Calculated properties

Crystal; Space group; Case; Method; Remark; Result; experimental value
Cd2Sn2Sb3P; C2; (111) face; DFT-r2SCAN; -; E_surf 0.44 J m-2; -
sodium zirconium iodide Na2ZrI6; R-3; -; HSE06+D3; -; net spin moment 0.00 Bohr magnetons per atom; -
Ir7WN16; P1; -; DFT-r2SCAN; -; "ρ 13.10 g cm⁻³; energy relative to the most stable decomposition products 373 meV per atom; cohesion energy 5.29 eV per atom"; -
ordered Tl3Te1.5S0.5; P21/c; -; DFT-HSE06; -; "theoretical minimum direct band gap 1.00 eV; theoretical band gap with SOC 0.39 eV"; -
thallium uranium fluoride TlUF6; Fm-3m; (100) face; the study of adsorption in HSE06 (starting from r²SCAN+rVV10's structures); -; E_ads of CO (HSE06) -0.05 eV; -
ZrTaC2; R-3m; -; DFT (LDA); -; "ρ 10.66 g cm⁻³; energy relative to the most stable decomposition products -18 meV per atom; total density of states (TDOS) at EF 0.28 per eV per atom"; -
KCuPdSe5; P21/m; neutral Se vacancy; DFT-r2SCAN; -; change in total supercell magnetisation on introducing a vacancy 0.00 Bohr magnetons; -
Sr2CdAs2; Cmc21; (130) surface; r²SCAN+rVV10; -; E_surf 0.78 J m-2; -
barium gadolinium molybdenum oxide Ba2GdMoO6; I4/m; -; DFT-r2SCAN; -; net spin moment 0.80 Bohr magnetons per atom; -
intermetallic Pd6Pt3Cu; P21/m; -; DFT-r2SCAN; -; "elongation of the Wulff shape 1.01; equilibrium crystal shape (ECS) flatness 1; ⟨γ⟩_Wulff 1.668 J m-2; formation energy E_f of 5 nm NPs 0.159 eV per atom; sphericity of the equilibrium crystal shape 0.92"; -
ScSI; Pmmn; -; DFT-r2SCAN; -; electronic contribution to the dielectric constant from r2SCAN 5.78; -
hafnium nickel arsenide Hf3Ni4As4; Pm; -; DFT-r2SCAN; -; "ρ 10.23 g cm⁻³; energy relative to the most stable decomposition products 6 meV per atom; cohesion energy 5.26 eV per atom; total density of states (TDOS) at EF 0.14 per eV per atom"; -
magnesium tungsten nitride Mg3WN4; Pmn21; neutral V_N; DFT-r2SCAN; -; change in total supercell magnetisation on introducing a vacancy 1 Bohr magnetons; -
strontium hafnium oxide Sr4HfO6; R-3c; Na_i; the study of a defect (r²SCAN, against HSE06's band edges); -; "formation energy of the defect with the Fermi level at mid-gap, under growth conditions that favour it 1.03 eV; sodium interstitial defect formation energy relative to the pure element, with the Fermi level at midgap 1.03 eV"; -
LiLa(CO3)2; C2/c; -; DFT-HSE06; -; theoretical bandgap 6.92 eV; -
gallium aluminum titanium oxide Ga14AlTiO24; P1; -; DFT-r2SCAN; the magnetic order is undecided; net spin moment 0.02 Bohr magnetons per atom; -
zirconium palladium arsenide ZrPdAs; Pmmn; (110) face; DFT-r2SCAN; -; workfunction 4.50 eV; -
sodium fluoride; F-43m; -; DFT-r2SCAN; -; bulk modulus 37 GPa; NaF (Fm-3m): bulk modulus 48.3 GPa (adiabatic)
calcium bismuth oxide CaBiO3; R3; (01-12) face; DFT-r2SCAN; -; E_surf 0.65 J m-2; -
Na2CdSnS4; I-4; -; r²SCAN+rVV10; -; bulk modulus 27 GPa; -
rock-salt ZrN; Fm-3m; -; DFT-r2SCAN; -; "electron mean free path–resistivity product λρ_0 6.7 10⁻¹⁶ Ω m²; ρ × λ (best axis) 6.7 10⁻¹⁶ Ω m²; ρ0λ along the worst transport axis 6.7 10⁻¹⁶ Ω m²; spin polarization P of the electric current (P < 0 for minority spin) 0.00 %"; -
K2HfSe3; Cmc21; (100) surface; r²SCAN+rVV10; -; IP 3.95 eV; -
KV8O14; Pmc21; -; DFT-r2SCAN; -; bulk modulus 152 GPa; -
dilead molybdate; C2/m; -; DFT-HSE06; -; net spin moment 0.00 Bohr magnetons per atom; -